Calculated properties

Calculations on BeHg3S2Se2 (Fmm2) (+2% biaxial strain in the (001) plane, other dimensions held) with DFT-PBEsol yield a minimum optical phonon frequency ω_min at the Γ point (imaginary modes negative) of 25.88 1/cm.

With PET-OMat-S (machine-learned potential), we obtain for Cd3SSeTe (P3m1) a minimum optical phonon frequency ω_min at the Γ point (imaginary modes negative) of 25.08 1/cm, a lattice thermal conductivity at 300 K, averaged over x, y and z of 3.983 W/(m K), a lattice thermal conductivity κ_⊥ (normal to c) at 300 K of 4.144 W/(m K), a κ_ph ∥ c at 300 K of 3.662 W/(m K) and a directionally averaged lattice thermal conductivity at 300 K without isotope scattering of 4.029 W/(m K).

Calculations on PS (C2/c) (at 2 GPa) with HSE06+D3 yield a minimum optical phonon frequency ω_min at the Γ point (imaginary modes negative) of 12.18 1/cm.

With DFT-HSE06, we obtain for cubic Nb6RuSn (Pm-3) a minimum optical phonon frequency ω_min at the Γ point (imaginary modes negative) of 120.5 1/cm.

Calculations on monoclinic Sr6AuN (C2/m) with DFT-PBEsol yield a minimum optical phonon frequency ω_min at the Γ point (imaginary modes negative) of 50.46 1/cm.

With DFT-r2SCAN, we obtain for monoclinic ordered ScCuSTe0.5Se0.5 (Cm) a minimum optical phonon frequency ω_min at the Γ point (imaginary modes negative) of 71.71 1/cm.

Calculations on In5As4Sb (I-4m2) (+0.8% uniaxial strain along [001]) with GFN1-xTB (tight binding) yield a minimum optical phonon frequency ω_min at the Γ point (imaginary modes negative) of -27.16 1/cm.

Calculations on monoclinic ordered PbSnSeTe0.5S0.5 (Cm) (+0.8% uniaxial strain along [010]) with DFT-PBEsol (remark: doubtful: this method may have relaxed the cell to another structure than the given one) yield a minimum optical phonon frequency ω_min at the Γ point (imaginary modes negative) of 24.68 1/cm.

Calculations on monoclinic tungsten diarsenide (C2/m) (+3% uniaxial strain along [010], other dimensions held) with PET-OMat-S (machine-learned potential) yield a minimum optical phonon frequency ω_min at the Γ point (imaginary modes negative) of 116.5 1/cm.

Calculations on orthorhombic Y2Co2Ga (Immm) with DFT-r2SCAN yield a minimum optical phonon frequency ω_min at the Γ point (imaginary modes negative) of 120.0 1/cm.

With DFT-HSE06, we obtain for BaCdCu2Zn (I-4m2) (on the lattice of BaCdAu2Zn) a minimum optical phonon frequency ω_min at the Γ point (imaginary modes negative) of 70.82 1/cm.

With PET-OMat-S (machine-learned potential), we obtain for tetragonal KVF2Cl2 (P4/mmm) a minimum optical phonon frequency ω_min at the Γ point (imaginary modes negative) of 79.02 1/cm.